Simulation summary

cubic LaIn7 [Fm-3m] by r²SCAN => absorption of a small sphere in water (400 to 700 nm) 9.8 μm²/μm³, absorption of a small sphere in water (700 to 1350 nm) 2.3 μm²/μm³
monoclinic La4CNCl2 [P2/m] by r²SCAN => absorption of a small sphere in water (400 to 700 nm) 20 μm²/μm³, absorption of a small sphere in water (700 to 1350 nm) 14 μm²/μm³
Rb2Po5 [C2/m] by r2SCAN+rVV10 => absorption of a small sphere in water (400 to 700 nm) 20 μm²/μm³, absorption of a small sphere in water (700 to 1350 nm) 5.4 μm²/μm³
orthorhombic ZrRh3In2 [Cmmm] by r²SCAN => absorption of a small sphere in water (400 to 700 nm) 12 μm²/μm³, absorption of a small sphere in water (700 to 1350 nm) 6.6 μm²/μm³
monoclinic La8AuGa2 [C2/m] by r²SCAN => absorption of a small sphere in water (400 to 700 nm) 16 μm²/μm³, absorption of a small sphere in water (700 to 1350 nm) 3.9 μm²/μm³
BaAg6Zn6 [Immm] by r²SCAN => absorption of a small sphere in water (400 to 700 nm) 19 μm²/μm³, absorption of a small sphere in water (700 to 1350 nm) 2.8 μm²/μm³
tetragonal ScPd2In4 [P4/mmm] by r²SCAN => absorption of a small sphere in water (400 to 700 nm) 17 μm²/μm³, absorption of a small sphere in water (700 to 1350 nm) 6.4 μm²/μm³
CaRhGa2 [Cmcm] by r²SCAN => absorption of a small sphere in water (400 to 700 nm) 25 μm²/μm³, absorption of a small sphere in water (700 to 1350 nm) 4.8 μm²/μm³